First-principles data

formula & space group & case & method & remark & surface energy γ [J/m²] \\
\hline
KHg$_{2}$AlS$_{4}$ & I222, No. 23 & (001)-oriented surface, 12.7 Å thin film & DFT-r2SCAN & - & 0.18 \\
YScInAl & F$\bar{4}$3m, No. 216 & (110)-oriented surface, 10.0 Å thin film & r2SCAN+SOC & - & 1.05 \\
GaAlBi2 & I-42d & (110) surface, 6.7 Å film & DFT-r2SCAN & - & 0.46 \\
U2BiN2 & I4/mmm & (101) surface, 3.7 Å film & DFT-PBEsol & - & 1.36 \\
Cl6 Ho1 Na3 & P2$_{1}$/c, #14 & (010) surface, 3.6 Å film & DFT-PBEsol & - & 0.38 \\
CuAl$_{2}$Se$_{3}$I & Cm, No. 8 & (010)-oriented surface, 5.8 Å thin film & PET-OMat-S+D3(BJ) (machine-learned potential) & - & 0.68 \\
Zr$_{2}$TiNbN$_{4}$ & P$\bar{6}$m2, No. 187 & (11$\bar{2}$0)-oriented surface, 6.1 Å thin film & r2SCAN+rVV10 & doubtful: it includes the strain energy of another functional's geometry & 2.75 \\
YbAuSb & P6$_{3}$mc, No. 186 & (10$\bar{1}$0)-oriented surface, 8.1 Å thin film & r2SCAN+D4+SOC & doubtful: it includes the strain energy of another functional's geometry & 1.08 \\
Mn5Al & Cmmm & (100) surface, 3.9 Å film & PBEsol+SOC & doubtful & 3.00 \\
Ru$_{2}$Co$_{2}$CuAl$_{5}$ & P4/mmm, No. 123 & (110)-oriented surface, 8.4 Å thin film & HISS & doubtful: it includes the strain energy of another functional's geometry & 2.27 \\
In$_{5}$PAs$_{3}$Sb & Imm2, No. 44 & (010)-oriented surface, 8.7 Å thin film & DFT-r2SCAN & - & 0.54 \\
Ni$_{2}$Ag$_{2}$In$_{5}$Bi & P3m1, No. 156 & (11$\bar{2}$0)-oriented surface, 9.0 Å thin film & optPBE-vdW & doubtful: it includes the strain energy of another functional's geometry & 0.48 \\
MnFeAs & F$\bar{4}$3m, No. 216 & (110)-oriented surface, 9.6 Å thin film & MS-PBEl & doubtful: it includes the strain energy of another functional's geometry & 1.62 \\
PdNi$_{3}$GeSi & P3m1, No. 156 & (11$\bar{2}$0)-oriented surface, 5.9 Å thin film & HSEsol & doubtful: it includes the strain energy of another functional's geometry & 1.89 \\
VHf$_{2}$NbC$_{4}$ & C2/m, No. 12 & (010)-oriented surface, 4.7 Å thin film & GAM & doubtful: it includes the strain energy of another functional's geometry & 3.04 \\
AuCu3-type YSn3 & Pm-3m & (111) surface, 10.7 Å film & CHGNet 0.3.0 (machine-learned potential) & - & 0.33 \\
PtBiS & P2$_{1}$3, No. 198 & (001)-oriented surface, 9.4 Å thin film & DFT (LDA) & doubtful: it includes the strain energy of another functional's geometry & 0.74 \\
beta-bismuth iron oxide & Pnma, No. 62 & (100)-oriented surface, 8.3 Å thin film & DFT-r2SCAN & not the ground state & 0.73 \\
stannic sulfide (SnS$_{2}$) & I$\bar{4}$2d, No. 122 & (110)-oriented surface, 10.1 Å thin film & PET-OMat-S (machine-learned potential) & - & 0.49 \\
CoPtCu$_{2}$ & P4mm, No. 99 & (110)-oriented surface, 5.6 Å thin film & DFT-HSE06 & doubtful: it includes the strain energy of another functional's geometry & 1.66 \\
MgNb$_{2}$S$_{4}$ & Pnnm, No. 58 & (001)-oriented surface, 6.7 Å thin film & PET-MAD-S 1.6+D3(BJ) (machine-learned potential) & - & 1.77 \\
MnSi2 & I4/mmm & (001) surface, 7.3 Å film & DFT-r2SCAN & doubtful & 2.07 \\
AgPSe & Pnma, No. 62 & (100)-oriented surface, 12.3 Å thin film & MS-PBEl & doubtful: it includes the strain energy of another functional's geometry & 0.09 \\
AgCuO$_{2}$ & P2$_{1}$/c, No. 14 & (010)-oriented surface, 9.8 Å thin film & DFT (LDA) & doubtful: it includes the strain energy of another functional's geometry & 1.32 \\
SrAgCrTe$_{3}$ & P2$_{1}$/m, No. 11 & (010)-oriented surface, 4.2 Å thin film & DFT-HSE06 & doubtful: it includes the strain energy of another functional's geometry & 0.35 \\
CaIrInGa$_{2}$Al & Pmma, No. 51 & (001)-oriented surface, 7.1 Å thin film & DFT-HSE06 & doubtful: it includes the strain energy of another functional's geometry & 1.10 \\
CaMnAsH & P4/nmm & (100) surface, 3.8 Å film & PBEsol+SOC & - & 1.24 \\
Zr$_{3}$Ta$_{2}$AlC$_{2}$ & P3m1, No. 156 & (11$\bar{2}$0)-oriented surface, 4.7 Å thin film & DFT (LDA) & doubtful: it includes the strain energy of another functional's geometry & 2.64 \\
lanthanum sesquioxide (La$_{2}$O$_{3}$) & R$\bar{3}$c, No. 167 & (0001)-oriented surface, 5.1 Å thin film & DFT-r2SCAN & - & 0.96 \\
NiCu$_{4}$Al$_{5}$ & P4/mmm, No. 123 & (110)-oriented surface, 8.3 Å thin film & r2SCAN+rVV10 & - & 1.31 \\
Hf2MoZn2 & Cmmm & (100) surface, 3.6 Å film & BEEF-vdW & doubtful: it includes the strain energy of another functional's geometry & 1.76 \\
ScZr$_{2}$Zn$_{3}$ & P4/mmm, No. 123 & (101)-oriented surface, 12.4 Å thin film & DFT-r2SCAN & - & 1.85 \\